Simulation summary

[RPBE ΔSCF on r2SCAN+rVV10 geometries] bare Co(0001), surface Co atom (bonded to 9 Co, and to 2 C and Ru of the adsorbate; level with the adsorbate-free surface's top heavy atom) beside the adsorbed product of the step Ru(dmbd)(CO)3 → Ru(dmbd)(CO)2* + CO* (dmbd = 2,3-dimethylbutadiene), coverage 1.19 per nm² (remark: its lab check passed, but had no case like this; the product may have lower forms; about the mean of a spin-split line): binding energy offset of the cobalt 2p3/2 photoemission peak from the substrate's own peak = -0.07 eV
[RPBE ΔSCF on r2SCAN+rVV10 geometries] clean Si-Co-Si trilayer-terminated CoSi₂(111), surface Co atom (bonded to 6 Si, and to C of the adsorbate; 0.1 Å below the adsorbate-free surface's top heavy atom) beside intact adsorbed CoCp(CO)2, 0.91 nm⁻² coverage (remark: its lab check passed, but had no case like this; partly dissociated, with a bond stretched by over 18%): binding energy offset of the cobalt 2p3/2 photoemission peak from the substrate's own peak = 0.27 eV
[RPBE ΔSCF on r2SCAN+rVV10 geometries] bare Ir(111) slab, Co atom (in C5H5Co; bonded to 5 C, and to 3 Ir of the surface) of reacted CoCp(CO)2 (split into C5H5Co (on Ir) and 2 × CO (on Ir)), 0.98 nm⁻² coverage (remark: not checked against measurements; other products may be lower; less sure for a transition metal in a compound): core-level Co 2p3/2 binding-energy shift (relative to Co bonded to 7 C in gaseous CoCp(CO)2, after adding the adsorbate-free surface's work function) = -2.54 eV